| compound | symmetry | case | method | remark | result |
|---|---|---|---|---|---|
| In4La3Mg7 | Immm | - | r²SCAN+rVV10 | - | E_form -0.4 eV atom⁻¹ |
| GaRh3 | I4/mmm | - | DFT (r2SCAN) | - | volume per atom 14 Å^3/atom |
| CaLaMgTaO6 | Pc | - | DFT (r2SCAN) | - | density 6.47 g cm⁻³; energy relative to competing phases -23 meV per atom; cohesive energy E_c 6.67 eV atom⁻¹ |
| CdInSbTe | R3m | - | a search for surface states (r²SCAN+rVV10) | may differ on a face or cut of like energy; a narrow gap among heavy atoms, without spin-orbit coupling | calculated extent of unoccupied surface states into the band gap 0.00 eV; calculated energy by which filled surface states extend into the bandgap 0.01 eV; calculated portion of the bandgap spanned by surface states 0.01 eV |
| BF5Mg | C2/c | - | r²SCAN+rVV10 | - | volume per atom 11 Å^3/atom |
| ScMo | Fd-3m | (331) surface | DFT (r2SCAN) | - | WF 3.4 eV |
| Be3Se4Zn | P-43m | - | hybrid DFT (HSE06) | - | calculated band gap E_g 3.6 eV |
| MoBe12 | I4/mmm | (111) surface | DFT (r2SCAN) | - | surface energy σ 2.5 J/m2 |
| Ba3O5V | I4/mcm | (1 0 1) slab | the study of adsorption in HSE06+D4 (starting from r²SCAN's structures) | - | HSE06-D4 adsorption energy of OH -1.98 eV |
| Bi12O20Sn | I23 | - | a search for surface states (r²SCAN) | may differ on a face or cut of like energy | calculated extent of unoccupied surface states into the band gap 0.00 eV; calculated energy by which filled surface states extend into the bandgap 0.19 eV; calculated portion of the bandgap spanned by surface states 0.19 eV |
| Ag2CdS3SeSn | Cm | - | hybrid DFT (HSE06) | - | formation energy of the most stable exchange antisite pair 0.22 eV |
| Y2B3C2 | Cmmm | - | DFT (LDA) | - | bulk elastic modulus 168 GPa |